{"compound": "ordered TiSe0.5S0.5", "space_group": "P21/c", "system": "SL with (m, n) = (2, 2)", "method": "LAK", "remark": "doubtful: the average over energy may be far from the value at the Fermi level itself, and can even change the other way", "electronic density of states near the Fermi level (within about 0.4 eV) [states/eV per atom]": 0.560}
{"compound": "CrPCl", "system": "sheet, double layer, interlayer rotation 180°, P–P eclipsed across the interface", "method": "r2SCAN+rVV10", "maximum local spin moment [μ_B]": 2.725}
{"compound": "GeSiCSn", "space_group": "P3m1", "method": "WC", "electronic density of states near the Fermi level (within about 0.4 eV) [states/eV per atom]": 0.093}
{"compound": "WSeTe", "system": "sheet, bilayer, 0° twist, Se atop Te", "method": "rev-vdW-DF2", "a-axis length [Å]": 3.415, "mean nearest-neighbour distance [Å]": 2.615, "out-of-plane distance between the outermost atoms [Å]": 10.98, "center-to-center interlayer distance [Å]": 7.468}
{"compound": "MoSeTe", "system": "sheet, bilayer, 180° twist, Te on top of Mo", "method": "rev-vdW-DF2", "remark": "doubtful", "electron affinity [eV]": 5.1}
{"compound": "Ta2Nb4C3N3", "space_group": "Pc", "system": "SL with (m, n) = (2, 2)", "method": "DFT-PBE", "formation energy from the elements [eV/atom]": -0.7}
{"compound": "GaSe (gallium selenide)", "system": "sheet, bilayer, 180° twist, Se on top of Ga", "method": "r2SCAN+D3(BJ)", "electron affinity [eV]": 3.6}
{"compound": "PbSiSn2", "space_group": "R3m", "method": "PET-OMAD-S (machine-learned potential)", "elastic stiffness coefficient c44 [GPa]": 12.16, "highest Γ-point phonon frequency of the simulation cell [cm^-1]": 303.0}